DFT results

When a Zn atom (bonded to 4 O; 2.97 Å from the defect) at interstitial H (charge -1; as H on metal; nearest metals Ga at 1.6 Å, Zn at 2.6 Å, Zn at 2.9 Å, Zn at 3.0 Å and Zn at 3.0 Å) in amorphous multicomponent oxide with In, Ga and Zn cations in a mole ratio of 1:1:4 is calculated with LAK on r2SCAN geometries (remark: such values missed their lab check; a learned potential made the glass; usually not the lowest form at this charge), the ⁶⁷Zn NQCC (C_Q) is -23.0 MHz. We ran LAK on r2SCAN geometries on a Zn atom (neighbours O at 1.80, 1.88 and 2.09 Å; nearest metal Ga at 2.83 Å; 2.53 Å from the defect) at an O vacancy (charge +2; the missing O was bonded to 1 In and 2 Zn; nearest metals In at 2.3 Å, Zn at 2.5 Å, Zn at 2.8 Å, Ga at 3.2 Å and Ga at 3.4 Å) in low-density amorphous InGaZnO$_{4}$ (4.75 g/cm³) (remark: such values missed their lab check; a learned potential made the glass) and found that its ⁶⁷Zn NQCC (C_Q) is -48.1 MHz and its quadrupole asymmetry parameter η is 0.76. We ran LAK on r2SCAN geometries on a Zn atom (bonded to 4 O; 3.25 Å from the defect) at an O vacancy holding one H (charge -1; as H on metal; the missing O was bonded to 3 In and 1 Zn; nearest metals In at 2.2 Å, In at 2.2 Å, Zn at 2.3 Å, In at 2.3 Å and Ga at 3.2 Å) in amorphous multicomponent oxide with In, Ga and Zn cations in a mole ratio of 4:2:3 (remark: such values missed their lab check; a learned potential made the glass; it may ionize in a larger cell; metals trap two of the electrons, and in HSE06 such forms are almost never as stable as charge +1) and found that its ⁶⁷Zn NQCC (C_Q) is 27.4 MHz. We ran HSE06 on r2SCAN geometries on a Zn atom (bonded to 4 O; 3.42 Å from the defect) at interstitial H (charge -1; as H on metal; nearest metals Ga at 1.6 Å, Zn at 2.0 Å, Ga at 2.6 Å, Ga at 2.9 Å and Ga at 3.0 Å) in amorphous multicomponent oxide with In, Ga and Zn cations in a mole ratio of 1:3:2 (remark: such values missed their lab check; a learned potential made the glass; usually not the lowest form at this charge) and found that its ⁶⁷Zn NQCC (C_Q) is 23.5 MHz. When a Zn atom (neighbours O at 1.91, 1.97, 1.99 and 2.04 Å; nearest metal Zn at 3.06 Å; 2.42 Å from the defect) at interstitial H (charge +1; as a hydroxyl; nearest metals Ga at 2.3 Å, Zn at 2.4 Å, Ga at 2.7 Å, Zn at 2.9 Å and Ga at 3.6 Å) in amorphous multicomponent oxide with In, Ga and Zn cations in a mole ratio of 1:1:2 is calculated with r²SCAN (remark: such values missed their lab check; a learned potential made the glass), the ⁶⁷Zn NQCC (C_Q) is -14.7 MHz and the quadrupole asymmetry parameter η is 0.74. When a Zn atom (bonded to 4 O and 1 H; to 4 O without the defect; 1.76 Å from the defect) at interstitial H (charge -1; as H on metal; nearest metals Zn at 1.7 Å, Zn at 1.8 Å, Zn at 1.9 Å, In at 3.3 Å and In at 3.3 Å) in amorphous multicomponent oxide with In, Ga and Zn cations in a mole ratio of 5:1:3 is calculated with LAK on r2SCAN geometries (remark: such values missed their lab check; a learned potential made the glass; usually not the lowest form at this charge), the ⁶⁷Zn NQCC (C_Q) is 13.8 MHz. When a Zn atom (bonded to 4 O; 3.60 Å from the defect) at an O vacancy holding one H (charge +1; as H on metal; the missing O was bonded to 2 In and 1 Zn; nearest metals Zn at 1.8 Å, In at 2.1 Å, Zn at 2.7 Å, In at 2.7 Å and Zn at 2.9 Å) in amorphous In-Zn-O with In:Zn = 1:3 is calculated with LAK on r2SCAN geometries (remark: such values missed their lab check; a learned potential made the glass; includes a lasting rearrangement of the glass), the ⁶⁷Zn NQCC (C_Q) is -14.6 MHz. When a Zn atom (bonded to 4 O; 3.48 Å from the defect) at an O vacancy (charge 0; the missing O was bonded to 4 Zn; nearest metals Zn at 1.5 Å, Zn at 1.5 Å, Zn at 1.8 Å, Ga at 2.9 Å and Zn at 3.0 Å) in amorphous Ga-Zn oxide (Ga:Zn = 1:2) is calculated with r²SCAN (remark: such values missed their lab check; a learned potential made the glass), the ⁶⁷Zn NQCC (C_Q) is 16.9 MHz and the quadrupole asymmetry parameter η is 0.78. We ran HSE06 on r2SCAN geometries on a Zn atom (bonded to 4 O; 3.42 Å from the defect) at an O vacancy holding one H (charge +1; as H on metal; the missing O was bonded to 1 In, 1 Ga and 1 Zn; nearest metals Ga at 1.7 Å, Zn at 1.9 Å, In at 2.9 Å, Zn at 3.5 Å and Ga at 3.5 Å) in amorphous In-Ga-Zn oxide (In:Ga:Zn = 1:2:1) (remark: such values missed their lab check; a learned potential made the glass; includes a lasting rearrangement of the glass) and found that its ⁶⁷Zn NQCC (C_Q) is 19.4 MHz. We ran HSE06 on r2SCAN geometries on a Zn atom (neighbours O at 1.91, 1.94 and 2.01 Å; H at 1.70 Å; nearest metal Zn at 2.97 Å; 1.7 Å from the defect) at interstitial H (charge -1; as H on metal; nearest metals Zn at 1.7 Å, In at 1.9 Å, Zn at 2.3 Å, In at 2.7 Å and In at 3.3 Å) in amorphous multicomponent oxide with In, Ga and Zn cations in a mole ratio of 3:1:1 (remark: such values missed their lab check; a learned potential made the glass; usually not the lowest form at this charge; includes a lasting rearrangement of the glass) and found that its ⁶⁷Zn NQCC (C_Q) is -21.9 MHz and its quadrupole asymmetry parameter η is 0.78. When a Zn atom (bonded to 4 O at 1.94 to 2.06 Å) in amorphous Ga-Zn-O with Ga:Zn = 1:5 (defect-free, melt-quenched sample 2) is calculated with r²SCAN (remark: such values missed their lab check; a learned potential made the glass), the ⁶⁷Zn NQCC (C_Q) is 28.8 MHz and the quadrupole asymmetry parameter η is 0.33. We ran r²SCAN on a Zn atom (bonded to 4 O; 3.85 Å from the defect) at an O vacancy (charge +2; the missing O was bonded to 1 Ga and 2 Zn; nearest metals Zn at 1.9 Å, Ga at 2.4 Å, Zn at 2.5 Å, Ga at 2.8 Å and Zn at 3.6 Å) in amorphous In-Ga-Zn oxide (In:Ga:Zn = 1:3:6) (remark: such values missed their lab check; a learned potential made the glass) and found that its ⁶⁷Zn NQCC (C_Q) is 19.4 MHz and its quadrupole asymmetry parameter η is 0.34. When a Zn atom (bonded to 4 O; to 5 O without the defect; 4.00 Å from the defect) at an O vacancy (charge +2; the missing O was bonded to 2 In, 1 Ga and 1 Zn; nearest metals Zn at 2.2 Å, Ga at 2.4 Å, In at 2.4 Å, In at 2.6 Å and Zn at 3.5 Å) in amorphous In-Ga-Zn oxide (In:Ga:Zn = 2:1:1) is calculated with r²SCAN (remark: such values missed their lab check; a learned potential made the glass; the sign means little, as η is near 1), the ⁶⁷Zn NQCC (C_Q) is -26.2 MHz and the quadrupole asymmetry parameter η is 0.95. When a Zn atom (bonded to 4 O at 1.93 to 2.04 Å) in amorphous multicomponent oxide with In, Ga and Zn cations in a mole ratio of 2:1:2 (defect-free, melt-quenched sample 2) is calculated with r2SCAN with semicore states (remark: such values missed their lab check; a learned potential made the glass), the ⁶⁷Zn NQCC (C_Q) is 15.3 MHz. When a Zn atom (bonded to 4 O at 1.89 to 2.02 Å) in amorphous multicomponent oxide with In, Ga and Zn cations in a mole ratio of 3:1:2 (defect-free, melt-quenched sample 2) is calculated with r2SCAN with semicore states (remark: such values missed their lab check; a learned potential made the glass), the ⁶⁷Zn NQCC (C_Q) is 17.7 MHz. When a Zn atom (bonded to 5 O; 2.51 Å from the defect) at interstitial H (charge -1; as a hydroxyl; nearest metals Zn at 2.5 Å, Ga at 2.5 Å, Ga at 2.6 Å, Ga at 2.8 Å and Ga at 3.2 Å) in amorphous multicomponent oxide with In, Ga and Zn cations in a mole ratio of 2:3:1 is calculated with r²SCAN (remark: such values missed their lab check; a learned potential made the glass; metals trap two of the electrons, and in HSE06 such forms are almost never as stable as charge +1), the ⁶⁷Zn NQCC (C_Q) is 5.1 MHz and the quadrupole asymmetry parameter η is 0.83.